First-principles data

## Pd₂Pt₅In in #139
PBEsol results
density of states within about 0.2 eV of the Fermi level: 1.130 states/eV per atom

## Zn₂PbCaO₂S₂ in #156
rev-vdW-DF2 results
theoretical band gap: 2.26 eV

## GaIrNbLi in #216
vdW-DF-C09 results
lowest optical phonon at the zone centre (negative if imaginary): 181.6 cm⁻¹

## ZnHg2SSe2 in P3m1, at 6 GPa
LDA results
volume: 18.7 Å³ per atom

## Pt₂Nb in #227
vdW-DF results
theoretical band gap: 0.00 eV

## SnAlAuSe₄ in #82
MACE-MPA-0 (machine-learned potential) results
lowest optical phonon at the zone centre (negative if imaginary): 15.09 cm⁻¹

## SnCdCl₆ in #148
PBEsol results
remark: without LO-TO splitting
top optical phonon: 304 cm⁻¹

## monoclinic Cu₂SiS₃ in #9
HSE06 results
shortest distance from Si to its first shell of neighbours: 2.088 Å
longest distance from Si to its first shell of neighbours: 2.237 Å

## In₅N₂Sb₃ in #44, +1.6% uniaxial deformation along [010], cell otherwise fixed
PBEsol results
density of states within about 0.2 eV of the Fermi level: 0.269 states/eV per atom
energy relative to the unstrained cell: 2.369 meV/atom
uniaxial stress, positive in tension: 2.119 GPa

## 21H-SiC in P3m1, +1% biaxial strain in the (0001) plane
r²SCAN+D3(BJ) results
mean electron mass: 0.46 electron masses
expt.: unstrained SiC (α, wurtzite, P63mc): electron mass = 0.6 m_e

## Zn₃Mn₂Hf in #123, keeping the HfTi₂Zn₃ lattice
HSE06 results
Poisson's ratio (Hill average): 0.307

## FeCo in Pnma
LDA+SOC results
density of states within about 0.2 eV of the Fermi level: 1.667 states/eV per atom
largest spin moment on one atom: 2.263 μB
largest orbital moment on one atom, in size: 0.059 μB
expt.: Fe0.5Co0.5 (alloy): ordered moment = 2.9 μB (for Fe, neutron diffraction)

## MoTaN₂ in #25, Pmm2 ordering, 33% unlike pairs
HSE06 results
theoretical band gap: 0.00 eV

## LuCsCl₂Br₂ in #160, at 2 GPa
HSE06@PBE results
theoretical smallest direct gap: 5.895 eV

## AgNa₂RbO₂ in #139
MS0 results
volume: 18.2 Å³ per atom

## PdZr₆Se₂ in #189, at 15 GPa
LDA results
theoretical band gap: 0.00 eV